First-principles data

1. (100) germanium with a 2×1 dimer reconstruction and every dimer atom singly I-terminated, etch step (*Ge)2(*GeI)GeI + HI(g) → (*Ge)(*GeI)GeI2 + *GeH (HI breaking the Ge-Ge back bond), A_cell = 1.28 nm²: r2SCAN+rVV10 length of the newly formed Ge–I bond in the product 2.57 Å, length of the newly formed Ge–H bond in the product 1.55 Å